Simulation summary

| Compound | System | Theory | Remark | Thermodynamic threshold (T = 0 K) [eV] |
|---|---|---|---|---|
| the gas-phase dissociative electron attachment e⁻ + GeHEt2 → GeEt2 + H⁻ | - | PBE0-D3(BJ)//ωB97X-D3(BJ) | not checked against measurements | 1.75 |
| gas-phase Co(CO)(NO)⁺ production via e⁻ + Co(CO)(NO)(OH2) → Co(CO)(NO)⁺ + H2O + 2e⁻ | - | r2SCAN-D4//ωB97X-D3(BJ) | not checked against measurements | 8.71 |
| gas-phase dissociative electron attachment e⁻ + Si(O)MeF → Si(O)Me + F⁻ | - | PBE0-D3(BJ)//ωB97X-D3(BJ) | not checked against measurements | 2.99 |
| electron-induced fragmentation of gas-phase ZrH into H⁺, a neutral zirconium atom and 2 outgoing electrons | - | PBE0-D3(BJ)//ωB97X-D3(BJ) | not checked against measurements; a ground state's spin is unsure; an atom's spin-orbit lowering may be too small | 16.45 |
| gas-phase EI fragmentation TiCl3(OSiH3) + e⁻ → [TiCl2(OSiH3)]⁺ + Cl + 2e⁻ | - | PBE0-D3(BJ)//ωB97X-D3(BJ) | not checked against measurements | 12.22 |
| gas-phase dissociative ionization e⁻ + SnH(NMe2) → SnH + NMe2⁺ + 2 e⁻ | - | PBE0-D3(BJ)//ωB97X-D3(BJ) | not checked against measurements; a ground state's spin is unsure; the ion is taken intact, though it has a lower isomer | 11.28 |
| the gas-phase dissociative ionization e⁻ + Ge(O)Me → GeO + CH3⁺ + 2 e⁻ | - | ωB97M-V//ωB97X-D3(BJ) | not checked against measurements | 10.25 |
| gas-phase dissociative electron attachment e⁻ + ZnCl(iPr-amd) → ZnCl + iPr-amd⁻ | iPr-amd: N,N'-diisopropylacetamidinato | r2SCAN-D4//ωB97X-D3(BJ) | not checked against measurements | 1.83 |
| gas-phase EI fragmentation pathway BF(OH)2 + e⁻ → B(OH)2 + F⁺ + 2e⁻ | - | ωB97M-V//ωB97X-D3(BJ) | not checked against measurements | 24.69 |
| non-resonant production of the Be⁺/I⁻ ion pair by electron impact on gaseous BeI | - | PBE0-D3(BJ)//ωB97X-D3(BJ) | not checked against measurements | 8.59 |
| the gas-phase dissociative electron attachment e⁻ + YCl3 → YCl2 + Cl⁻ | - | PBE0-D3(BJ)//ωB97X-D3(BJ) | not checked against measurements | 1.72 |
| the gas-phase dissociative electron attachment e⁻ + GeF(NH2)3 → Ge(NH2)3⁻ + F | - | PBE0-D3(BJ)//ωB97X-D3(BJ) | not checked against measurements | 4.05 |
| electron-impact ion-pair formation from gas-phase CoCl(CO)2 giving Co(CO)2⁺ and Cl⁻ | - | ωB97M-V//ωB97X-D3(BJ) | not checked against measurements | 7.02 |
| the gas-phase dissociative ionization e⁻ + Ru(EtCp)Me(CO)2 → Ru(EtCp)Me(CO) + CO⁺ + 2 e⁻ | - | ωB97M-V//ωB97X-D3(BJ) | not checked against measurements | 16.15 |
| the gas-phase ion-pair formation e⁻ + InH2(SMe) → InH2⁺ + SMe⁻ + e⁻ | - | B2GP-PLYP-D3(BJ)//ωB97X-D3(BJ) | not checked against measurements | 8.04 |
| the gas-phase dissociative ionization e⁻ + HiPr-amd → CH3CHNHC(CH3)NCH(CH3)2⁺ + CH3 + 2 e⁻ | parent molecule: N,N'-diisopropylacetamidine | PBE0-D3(BJ)//ωB97X-D3(BJ) | - | 8.93 |
| gas-phase dissociative electron attachment e⁻ + AlBr3(NCMe) → AlBr2(NCMe)⁻ (as loosely held pieces) + Br | NCMe: acetonitrile | r2SCAN-D4//ωB97X-D3(BJ) | not checked against measurements | 2.64 |
| gas-phase dissociative electron attachment e⁻ + SnMe(vinyl) → SnMe⁻ + C2H3 | - | r2SCAN-D4//ωB97X-D3(BJ) | not checked against measurements | 1.53 |
| gas-phase dissociative electron attachment e⁻ + AlMePh → AlMe + Ph⁻ | - | r2SCAN-D4//ωB97X-D3(BJ) | not checked against measurements | 1.56 |
| the gas-phase ion-pair formation e⁻ + PH2Br → PHBr⁺ + H⁻ + e⁻ | - | B2GP-PLYP-D3(BJ)//ωB97X-D3(BJ) | not checked against measurements | 11.56 |
| dissociative attachment of a free electron to an isolated WBr molecule to form W⁻ and Br | - | PBE0-D3(BJ)//ωB97X-D3(BJ) | not checked against measurements | 2.82 |
| gas-phase DEA reaction W(CF3)Cl5 + e⁻ → W(CF3)Cl4⁻ + Cl | - | PBE0-D3(BJ)//ωB97X-D3(BJ) | not checked against measurements | -1.40 |
| the gas-phase dissociative ionization e⁻ + GeH3(NMe2) → GeH2(NMe2)⁺ + H + 2 e⁻ | - | ωB97M-V//ωB97X-D3(BJ) | not checked against measurements | 9.78 |
| electron-impact ion-pair formation from gas-phase SO2 giving SO⁺ and O⁻ | - | r2SCAN-D4//ωB97X-D3(BJ) | not checked against measurements | 14.51 |